{"formula": "Co5Si", "sg": "Cmmm", "xc": "PET-OMat-S (machine-learned potential)", "min. optical phonon freq. at Γ (imag. as negative) [cm^-1]": 153.0}
{"formula": "BaAu₂GaGe", "sg": "I4̄m2, tetragonal", "case": "(110) in-plane biaxial strain of -1.5%", "xc": "SevenNet-0 (machine-learned potential)", "min. optical phonon freq. at Γ (imag. as negative) [cm^-1]": 44.20}
{"formula": "white tin (elemental tin)", "case": "ε = +1% along [001], all other strain components zero", "xc": "GFN1-xTB (tight binding)", "min. optical phonon freq. at Γ (imag. as negative) [cm^-1]": -56.74}
{"formula": "CoAsO₄", "sg": "C2/m, monoclinic", "case": "P = 4 GPa", "xc": "r²SCAN+D3(BJ)", "min. optical phonon freq. at Γ (imag. as negative) [cm^-1]": 242.2}
{"formula": "PtNi₃", "sg": "R3̄m, rhombohedral", "case": "+3% shear deformation between [11̄00] and [0001]", "xc": "PBEsol", "min. optical phonon freq. at Γ (imag. as negative) [cm^-1]": 70.97}
{"formula": "Tl₂AgRhH₆", "sg": "P3̄m1, trigonal", "xc": "HISS", "min. optical phonon freq. at Γ (imag. as negative) [cm^-1]": -175.5}
{"formula": "ScBrI₂", "sg": "C2/m, monoclinic", "case": "P = 6 GPa", "xc": "r²SCAN+D3(BJ)", "min. optical phonon freq. at Γ (imag. as negative) [cm^-1]": 49.39}
{"formula": "Ca2AlN4", "sg": "I4/mmm", "xc": "SevenNet-0 (machine-learned potential)", "min. optical phonon freq. at Γ (imag. as negative) [cm^-1]": 73.22}
{"formula": "Sc5Al2N7", "sg": "R-3m", "xc": "r²SCAN", "min. optical phonon freq. at Γ (imag. as negative) [cm^-1]": 93.83, "isotropic average of the lattice thermal conductivity tensor at 300 K [W/mK]": 18.74, "κph(300 K) perpendicular to the c axis [W/mK]": 18.89, "lattice thermal conductivity in the c direction at 300 K [W/mK]": 18.45, "direction-averaged lattice contribution to the thermal conductivity at 300 K with every element isotopically pure [W/mK]": 18.75}
{"formula": "Na₂Li₂BaP₂", "sg": "R3̄m, rhombohedral", "xc": "PBEsol", "min. optical phonon freq. at Γ (imag. as negative) [cm^-1]": 83.48, "isotropic average of the lattice thermal conductivity tensor at 300 K [W/mK]": 2.075, "κph(300 K) perpendicular to the c axis [W/mK]": 2.438, "lattice thermal conductivity in the c direction at 300 K [W/mK]": 1.347, "direction-averaged lattice contribution to the thermal conductivity at 300 K with every element isotopically pure [W/mK]": 2.080}
{"formula": "Au₃BiS₄", "sg": "I4̄2m, tetragonal", "xc": "PBEsol", "min. optical phonon freq. at Γ (imag. as negative) [cm^-1]": 20.20}
{"formula": "PtAl₆Si₂", "sg": "P6̄2m, hexagonal", "xc": "PBEsol", "min. optical phonon freq. at Γ (imag. as negative) [cm^-1]": 86.48, "ρab (phonon-limited, 300 K) [μΩ cm]": 31.64, "phonon-limited resistivity along the c axis at 300 K [μΩ cm]": 11.14, "λ": 0.552, "electron mean free path at 300 K [nm]": 8.137}
{"formula": "Zr4BN3", "sg": "Pm-3m", "xc": "r²SCAN", "min. optical phonon freq. at Γ (imag. as negative) [cm^-1]": 202.1}
{"formula": "Zr₃Ta₃SiAs₂", "sg": "P6̄2m, hexagonal", "xc": "PBEsol", "min. optical phonon freq. at Γ (imag. as negative) [cm^-1]": -55.69}
{"formula": "Ca₂MgSe₃", "sg": "P3̄m1, trigonal", "xc": "r²SCAN", "min. optical phonon freq. at Γ (imag. as negative) [cm^-1]": 90.40, "⟨ε∞⟩": 5.347, "mean long-wavelength refractive index": 2.312, "birefringence (ne − no)": 0.004}
{"formula": "rhombohedral boron nitride", "case": "P = 3 GPa", "xc": "LDA", "min. optical phonon freq. at Γ (imag. as negative) [cm^-1]": 703.7}
{"formula": "CaSr₄Se₃S₂", "sg": "Cm, monoclinic", "xc": "r²SCAN", "min. optical phonon freq. at Γ (imag. as negative) [cm^-1]": 84.61, "⟨ε∞⟩": 4.595, "mean long-wavelength refractive index": 2.143}
{"formula": "MgTlO₆Br", "sg": "P312, trigonal", "xc": "HSE06", "min. optical phonon freq. at Γ (imag. as negative) [cm^-1]": 90.78}
{"formula": "BaScGeF", "sg": "P4/nmm, tetragonal", "case": "(110) in-plane biaxial strain of -1%", "xc": "r²SCAN", "min. optical phonon freq. at Γ (imag. as negative) [cm^-1]": 53.18}
{"formula": "K₂CaCdSb₂", "sg": "P4̄m2, tetragonal", "xc": "r²SCAN", "min. optical phonon freq. at Γ (imag. as negative) [cm^-1]": 72.27}
{"formula": "aluminium orthovanadate", "sg": "C2/m, monoclinic", "xc": "PBEsol", "min. optical phonon freq. at Γ (imag. as negative) [cm^-1]": 96.22, "⟨ε∞⟩": 4.131, "mean long-wavelength refractive index": 2.033}
{"formula": "Zr4Mo4Al3Ga", "sg": "Amm2", "case": "+2.4% biaxial strain in the (001) plane, other dimensions held", "xc": "PET-OMat-S (machine-learned potential)", "min. optical phonon freq. at Γ (imag. as negative) [cm^-1]": 63.20}
{"formula": "AgBiF4", "sg": "I41/amd", "case": "+2.4% biaxial strain in the (001) plane, other dimensions held", "xc": "CAM-B3LYP", "min. optical phonon freq. at Γ (imag. as negative) [cm^-1]": -89.70}
{"formula": "LaMnAsO₆", "sg": "P312, trigonal", "xc": "PBEsol", "min. optical phonon freq. at Γ (imag. as negative) [cm^-1]": 119.8}
{"formula": "ordered Si₀.₃Ge₀.₇", "sg": "R3m, rhombohedral", "case": "(0001) in-plane biaxial strain of -1%", "xc": "r²SCAN", "min. optical phonon freq. at Γ (imag. as negative) [cm^-1]": 52.08}
{"formula": "AgIn₅", "sg": "P4/mmm, tetragonal", "xc": "MACE-MPA-0 (machine-learned potential)", "min. optical phonon freq. at Γ (imag. as negative) [cm^-1]": 11.20}
{"formula": "Mg₂Sn₂P₃As", "sg": "C2, monoclinic", "case": "(001) in-plane biaxial strain of +2.25%", "xc": "HSE06", "min. optical phonon freq. at Γ (imag. as negative) [cm^-1]": 85.75}
{"formula": "K₂CdSiTe₄", "sg": "I4̄2m, tetragonal", "xc": "r²SCAN", "min. optical phonon freq. at Γ (imag. as negative) [cm^-1]": 45.34}
{"formula": "Sn₄SSeTe₂", "sg": "R3̄m, rhombohedral", "xc": "PBEsol", "min. optical phonon freq. at Γ (imag. as negative) [cm^-1]": 18.87}
{"formula": "sulfurous anhydride", "sg": "P1, triclinic", "case": "P = 0.5 GPa", "xc": "PET-MAD-S 1.6+D3(BJ) (machine-learned potential)", "min. optical phonon freq. at Γ (imag. as negative) [cm^-1]": 65.34}
{"formula": "BaPt2Zn2", "sg": "I4/mmm", "xc": "HSE06", "min. optical phonon freq. at Γ (imag. as negative) [cm^-1]": 64.10}
{"formula": "AlCu", "sg": "P6/mmm", "case": "+1.2% uniaxial strain along [1-100]", "xc": "PBEsol", "min. optical phonon freq. at Γ (imag. as negative) [cm^-1]": 74.55}